DFT results

According to r2SCAN+rVV10, wurtzite-type ZnO containing Sn at 2.08% of cation sites and charge-balancing cation vacancies at 2.08% of cation sites (σ = 0, Zn₄₆SnO₄₈ SQS (one configuration), lowest path found for P reversal of 48 f.u., no constraint on the path) has a V‡ per cation site of 23.93 Å^3, a c/a ratio at the transition state of 1.592 and a calculated Eg (at the transition state) of 0.93 eV. At the LAK on r2SCAN geometries level, an O atom (bonded to 3 In and 1 Ga; 3.09 Å from the defect) (the higher in coupling of 2 such) at an O vacancy holding one H (charge +1; as H on metal; the missing O was bonded to 2 In and 1 Ga; nearest metals Ga at 1.9 Å, In at 2.1 Å, In at 2.7 Å, In at 3.3 Å and In at 3.5 Å) in amorphous In-Ga oxide (In:Ga = 2:1) (remark: such values missed their lab check; a learned potential made the glass) shows a ¹⁷O NMR quadrupolar coupling parameter C_Q of 2.50 MHz. At the r2SCAN ΔSCF level, the Mg_Ga–Sn_Ga center in β-Ga₂O₃ [C2/m] (charge 0, on the Ga site with 6 O at 1.94 to 2.07 Å, atom: O with 1 Ga at 1.82 Å, 1 Sn at 1.99 Å and 1 Mg at 2.04 Å, 2.0 Å from the defect) (remark: such values missed their lab check) shows an O 1s XPS chemical shift vs. the equivalent site in the defect-free crystal of -0.06 eV, a ΔEB(O 1s) relative to the perfect-crystal O site average of -0.29 eV, an initial-state O 1s binding-energy shift with respect to the corresponding site in the pristine crystal of -0.15 eV and a final-state contribution to the O 1s core-level shift relative to the same site in the perfect crystal of 0.09 eV. At the RPBE//r2SCAN+rVV10 level, the etch step CHF3(g) → CHF2 (on 3 Ti) + F (on 3 Ti) (CHF3 breaking its C-F bond) on bare TiN(111), ending in Ti (0.93 nm² cell) (remark: not checked against measurements; its electronic state is in doubt; r2SCAN+rVV10's magnetism here may be an artefact) shows a barrier height measured from the adsorbed state of 0.62 eV, a TS energy relative to separated reactants of 0.80 eV, a backward reaction barrier of 3.30 eV and an Ea,overall (largest rise from any state to a later one) of 0.80 eV. At the r2SCAN+rVV10 level, the reaction NH3(g) + Cl* → NH2* + HCl(g) (exchange with a surface group; the molecule's H atom bonds to the surface group's Cl atom, and the rest of the molecule stays on the surface) at a surface Al atom on otherwise clean AlN(10-10) (a neighbouring N bears H, 1.23 nm² cell) (remark: so low a frequency is only rough) shows a lower bound on the imaginary barrier frequency ω‡ of 131 cm⁻¹. At the GGA-PBEsol level, the Mg atom at the coherent Ir/Ru interface with Ir(111) ∥ Ru(0001) (0.77 nm² of interface per solute atom, supercell with 1:1 surface cells, rotation angle 0°, in-plane strains in Ru of 0.5% and 0.5%) (remark: the same calculation in r2SCAN missed its lab check; an idealized interface, with no sites tried inside the Ru; the conductor would break within itself first) shows a Rice-Wang embrittlement energy per solute atom, signed negative for embrittlers and positive for cohesion enhancers, solute ending up on the Ir fracture surface of -0.86 eV. According to ωB97M-V//ωB97X-D3(BJ), the vapor-phase conversion of MoO₂F₂ and SiH(CH₃)₃ into MoH(O)₂F and SiF(CH₃)₃ by exchange of ligands (remark: not checked against measurements) has a ΔHr(T = 298 K) of -34.6 kJ/mol, a Gibbs free energy of the products relative to the reactants at 100 °C and 1 bar of -37.5 kJ/mol, a Gibbs free energy of the products relative to the reactants at 200 °C and 1 bar of -38.3 kJ/mol, a Gibbs free energy of the products relative to the reactants at 300 °C and 1 bar of -39.1 kJ/mol and a Gibbs free energy of the products relative to the reactants at 400 °C and 1 bar of -39.9 kJ/mol. At the rev-vdW-DF2 level, the band of the Si-O stretch of OH bonded to Si (mixed with the bend of OH bonded to Si; motion of the slab's own bonds; the 3rd highest in wavenumber of 3 such; one mode per cell) at the reacting site after the step O-H* + SiPh(OMe)3 → O-SiPh(OMe)2* + MeOH on SiO₂(101) (α-cristobalite, 4.9 single silanols/nm²) (A_cell = 1.6 nm²) (remark: the product may have lower forms) shows an average length of the bonds undergoing the stretching vibration of 1.643 Å. According to r2SCAN on HSE06 geometries, the V_O–V_Y center in cubic Y₂O₃ [Ia3̄] (charge 0, spin 1/2, on the Y site with 6 O at a mean 2.28 Å, about C1 symmetry, nucleus: Y with 6 O at 2.19 to 2.32 Å, 2.28 Å from the atom with the most spin) (remark: this charge is never the stable one) has a Voronoi atomic spin population ρ of -0.012 electrons. At the r²SCAN level, the Si_C–Oᵢ center in 4H-SiC (k configuration on the C sublattice, M(q = +1) = 1 μ_B, M(q = 0) = 0 μ_B) (remark: one charge is never the lowest (negative U); such values missed their lab check) shows a Franck–Condon relaxation energy in charge state +1 after a vertical transition from charge state 0 of 0.58 eV, a dimensionless Huang–Rhys coupling constant S for the defect relaxing in charge state +1 from its charge 0 geometry of 16, an effective vibrational energy ħΩ of the charge +1 state along the +1/0 configuration coordinate of 32 meV, a Franck–Condon relaxation energy in charge state 0 after a vertical transition from charge state +1 of 0.83 eV, a dimensionless Huang–Rhys coupling constant S for the defect relaxing in charge state 0 from its charge +1 geometry of 19 and an effective vibrational energy ħΩ of the charge 0 state along the +1/0 configuration coordinate of 41 meV. According to PBE0-D3(BJ)//ωB97X-D3(BJ), the post-reactive complex for Zr(CH₃)F₃ + Al(CH₃)₃ → Zr(CH₃)₂F₂ + Al(CH₃)₂F (ligand exchange, gas phase) (singlet state) (remark: not checked against measurements) has a H(298 K) − ΣH(free reactants, 298 K) of -113.3 kJ/mol. According to RPBE//rev-vdW-DF2, Al(CH₃)₂* dissociation to Al(CH₃)* and CH₃* on Al–Co-terminated CoAl(110) with an adlayer of 14.3 Al atoms nm⁻² (lateral cell area: 0.91 nm²) (remark: no saddle, as the path falls straight to the products; the top lies below the separated reactants or products) has a proposed-path E_max relative to infinitely separated product adsorbates of 1.31 eV.